DFT results

| compound | space group | system | method | remark | work function [eV] |
|---|---|---|---|---|---|
| Mg$_3$Hf$_2$ | R$\bar{3}$m | (11$\bar{2}$0) facet, 7.9 Å film | DFT-r2SCAN | - | 3.45 |
| TaMn | Pm-3m | (110) surface, 12.8 Å film | optPBE-vdW | - | 4.80 |
| BaAgZn2 | R3m | (11-20) surface, 6.7 Å film | HISS | - | 2.40 |
| SnSeTe | Pnma | (1 1 0) facet, 7.8 Å film | DFT (LDA) | - | 4.95 |
| MoNiB$_2$ | Pnma | (0 0 1) facet, 4.5 Å film | DFT-PBEsol | - | 4.66 |
| La$_6$AlSb$_2$ | P$\bar{6}$2m | (10$\bar{1}$0) facet, 22.0 Å film | DFT-PBEsol | - | 2.84 |
| Ta$_4$Mo | - | film with its surfaces parallel to the (001) planes, about 8 Å thick ({100} on the underlying cubic axes), with Nb for the outermost Ta | DFT-r2SCAN | - | 3.91 |
| ZnSn$_4$ | Ccce | (0 1 0) facet, 11.8 Å film | WC | - | 3.79 |
| Ti2Ru5Al3 | P2/m | (110) surface, 8.3 Å film | DFT-HSE06 | - | 3.67 |
| PtNi$_2$Si$_4$ | R$\bar{3}$m | (11$\bar{2}$0) facet, 7.3 Å film | DFT-PBEsol | - | 5.03 |
| CaCoNiGe2 | I-4m2 | (100) surface, 4.0 Å film | optB88-vdW | - | 3.80 |
| Sr$_4$RhAg | C2/c | (1 1 0) facet, 14.3 Å film | N12 | - | 2.49 |
| Y5InTe4 | - | (001) film, about 9 Å thick (on the ordered crystal's own axes), with Ga for the outermost In | DFT-PBEsol | - | 3.22 |
| iron disilicide | - | film with its surfaces parallel to the (110) planes, about 8 Å thick, with Mn for the outermost Fe | GAM | doubtful | 4.15 |
| ThIrSi3 | I4mm | (100) surface, 8.5 Å film | TASK | - | 3.77 |
| plutonium | Fddd | (0 1 0) facet, 9.7 Å film | DFT-r2SCAN | - | 3.21 |